| formula | space group | functional | result |
|---|---|---|---|
| orthorhombic Y2CoPdAl4 | Amm2, no. 38 | r2SCAN | ρλ along the worst axis 23.2 ×10⁻¹⁶ Ω m² |
| orthorhombic ordered Mg0.5Zn0.5Al3 | Amm2, no. 38 | r2SCAN | ρλ along the worst axis 7.17 ×10⁻¹⁶ Ω m² |
| Zr5NiSb3 | P63/mcm | r2SCAN | ρλ along the worst axis 32.9 ×10⁻¹⁶ Ω m² |
| Sc2CoAg | P4/mmm | r2SCAN | ρλ along the worst axis 20.3 ×10⁻¹⁶ Ω m² |
| rhombohedral Ca2Au15In2 | R-3m, no. 166 | r2SCAN | ρλ along the worst axis 19.9 ×10⁻¹⁶ Ω m² |
| monoclinic Zr4Rh3Pd | Pm, no. 6 | r2SCAN | ρλ along the worst axis 17.4 ×10⁻¹⁶ Ω m² |
| Fe3Co5 | I4mm | r2SCAN | ρλ along the worst axis 8.97 ×10⁻¹⁶ Ω m²; transport spin polarization 74 % |
| hexagonal Ti10Ga3Sb3 | P-62m, no. 189 | r2SCAN | ρλ along the worst axis 32.7 ×10⁻¹⁶ Ω m² |
| PtCu5Al6 | Immm | r2SCAN | ρλ along the worst axis 17.3 ×10⁻¹⁶ Ω m² |
| hexagonal Mg5Au3 | P63/mcm, no. 193 | r2SCAN | ρλ along the worst axis 17.3 ×10⁻¹⁶ Ω m² |
| MgPd14In | P4/mmm | r2SCAN | ρλ along the worst axis 11.8 ×10⁻¹⁶ Ω m² |
| orthorhombic La2Co2Ag | Cmmm, no. 65 | r2SCAN | ρλ along the worst axis 37.9 ×10⁻¹⁶ Ω m² |
| MgNi3Al9 | C2/m | r2SCAN | ρλ along the worst axis 19.9 ×10⁻¹⁶ Ω m² |
| monoclinic Ti2V4Au3C3 | C2/c, no. 15 | r2SCAN | ρλ along the worst axis 26.3 ×10⁻¹⁶ Ω m² |
| tetragonal SrNiAgGe2 | I-4m2, no. 119 | r2SCAN | ρλ along the worst axis 13.2 ×10⁻¹⁶ Ω m² |
| tetragonal Cr8Co | I4/mmm, no. 139 | r2SCAN | ρλ along the worst axis 21.1 ×10⁻¹⁶ Ω m² |
| tetragonal Ta4FeB | P4/mcc, no. 124 | r2SCAN | ρλ along the worst axis 38.5 ×10⁻¹⁶ Ω m² |
| Tl3Bi2MnSe6 | C2/m | r2SCAN+rVV10 | ρλ along the worst axis 58.0 ×10⁻¹⁶ Ω m²; transport spin polarization 78 % |
| rhombohedral ordered W0.25Mo0.75Fe2 | R3m, no. 160 | r2SCAN | ρλ along the worst axis 10.7 ×10⁻¹⁶ Ω m²; transport spin polarization 11 % |
| triclinic Au5Ga2Al2 | P-1, no. 2 | r2SCAN | ρλ along the worst axis 18.0 ×10⁻¹⁶ Ω m² |
| monoclinic Pr2Re3B6 | C2/c, no. 15 | r2SCAN | ρλ along the worst axis 38.9 ×10⁻¹⁶ Ω m² |
| Ba2Ag5In4 | Fmmm | r2SCAN | ρλ along the worst axis 25.5 ×10⁻¹⁶ Ω m² |
| Y6Pd5Zn | Cmmm | r2SCAN | ρλ along the worst axis 12.9 ×10⁻¹⁶ Ω m² |
| V4Ni5 | I4/mmm | r2SCAN | ρλ along the worst axis 16.1 ×10⁻¹⁶ Ω m² |